First-principles data

r²SCAN predicts that the interchange of one Sr atom and one Ti atom in Sr2Ti7O16 [R-3] (charge: 0) has a ΔE for site exchange of a nearby atom pair of 2.76 eV. r²SCAN predicts that the GdPt4In(111) surface [F-43m] (terminated by In over Pt and, on the other side, terminated by 3 Pt over Gd) has a mean surface excess energy per unit area of 1.42 J/m^2 and a mean tensile surface stress τ (in-plane average) of 1.4 N/m.